First-principles data

amorphous In-Ga-Zn oxide (In:Ga:Zn = 5:1:3), O atom (neighbours Zn at 2.11 Å (which has 4 O), In at 2.12 Å (5 O), Zn at 2.20 Å (5 O), In at 2.32 Å (5 O); 2.54 Å from the defect) at an O vacancy (charge +2; the missing O was bonded to 3 In; nearest metals In at 2.3 Å, In at 2.6 Å, In at 2.6 Å, Zn at 2.9 Å and In at 2.9 Å), 1 eV broadening, energy scale calibrated to ZnO's measured peak by r2SCAN with a full core hole (remark: such values missed their lab check; a learned potential made the glass) -> O K-edge absorption onset at a cross section of 0.25 Mb 531.06 eV, intensity-weighted mean energy of the O K-edge absorption (528–548 eV) 538.03 eV, location of the 1st of 3 maxima in the O K-edge absorption cross-section 532.6 eV, E_peak (O K-edge XAS, 2nd of 3 peaks) 537.3 eV, E_peak (O K-edge absorption, peak 3 of 3) 544.4 eV
amorphous form of InGaZnO4, O atom (neighbours Ga at 1.89 Å (which has 4 O), Ga at 2.04 Å (5 O), Zn at 2.08 Å (4 O), Zn at 2.16 Å (4 O); 3.71 Å from the defect) at an O vacancy (charge +2; the missing O was bonded to 1 Ga and 2 Zn; nearest metals Zn at 2.3 Å, Zn at 3.0 Å, Ga at 3.4 Å, Zn at 3.5 Å and Ga at 3.6 Å), 1 eV line broadening, absolute energy scale set by the measured peak of ZnO by r2SCAN with a full core hole (remark: such values missed their lab check; a learned potential made the glass; includes a lasting rearrangement of the glass) -> O K-edge absorption onset at a cross section of 0.25 Mb 532.45 eV, intensity-weighted mean energy of the O K-edge absorption (528–548 eV) 538.42 eV, location of the 1st of 3 maxima in the O K-edge absorption cross-section 534.8 eV, E_peak (O K-edge XAS, 2nd of 3 peaks) 537.3 eV, E_peak (O K-edge absorption, peak 3 of 3) 541.2 eV
amorphous In-Zn mixed oxide with a molar In-to-Zn ratio of 1:1, O atom (neighbours In at 2.05 Å (which has 5 O), In at 2.09 Å (5 O), In at 2.18 Å (6 O); 2.54 Å from the defect) at an O vacancy (charge 0; the missing O was bonded to 4 In; nearest metals In at 1.9 Å, In at 2.1 Å, In at 2.2 Å, In at 2.4 Å and Zn at 3.5 Å), 1 eV line broadening, absolute energy scale set by the measured peak of ZnO by r2SCAN with a full core hole (remark: such values missed their lab check; a learned potential made the glass; it may ionize in a larger cell) -> O K-edge absorption onset at a cross section of 0.25 Mb 531.28 eV, intensity-weighted mean energy of the O K-edge absorption (528–548 eV) 538.20 eV, location of the 1st of 2 maxima in the O K-edge absorption cross-section 532.7 eV, E_peak (O K-edge XAS, 2nd of 2 peaks) 537.2 eV
amorphous indium gallium zinc oxide with an atomic ratio of In:Ga:Zn = 10:1:1, O atom (neighbours In at 2.06 Å (which has 5 O), In at 2.10 Å (6 O), In at 2.11 Å (5 O)), defect-free, melt-quenched sample 1, broadened by 1 eV, energy scale aligned to the experimental peak of ZnO by r2SCAN with a full core hole (remark: such values missed their lab check; a learned potential made the glass) -> O K-edge absorption onset at a cross section of 0.25 Mb 531.49 eV, intensity-weighted mean energy of the O K-edge absorption (528–548 eV) 538.24 eV, location of the 1st of 3 maxima in the O K-edge absorption cross-section 533.0 eV, E_peak (O K-edge XAS, 2nd of 3 peaks) 534.8 eV, E_peak (O K-edge absorption, peak 3 of 3) 538.0 eV